DFT results

Task: estimate the r²SCAN result for CaIrGaAl3 [#51].
Answer: main component V_zz of the EFG tensor at Ca -2.72 ×10²¹ V/m², asymmetry parameter of the electric field gradient at Ca 0.82, Ca quadrupolar coupling constant C_Q (absolute value) 2.68 MHz, highest NQR transition frequency for Ca 0.534 MHz, main component V_zz of the EFG tensor at Ga 1.73 ×10²¹ V/m² and asymmetry parameter of the electric field gradient at Ga 0.53